Calculated properties

HSE12s predicts that tetragonal RuCu₂Al₃ (P4/mmm, no. 123) has a theoretical band gap of 0.0 eV. hybrid DFT (HSE06) predicts that the (110) tetragonal NbPd₃Zn₂ surface (P4/mmm, no. 123) (film thickness 6.0 Å) has a theoretical band gap of 0.0 eV.